formula & space group & system & method & VBM depth below vacuum [eV] \\
\hline
Ba₃ZnN₂O & P4/mmm & (110)-oriented surface, 14.4 Å thick & DFT (r2SCAN) & 2.42 \\
Hg₂Zn₃Se₅ & Imm2 & (100)-oriented surface, 8.2 Å thick & DFT-LDA & 5.76 \\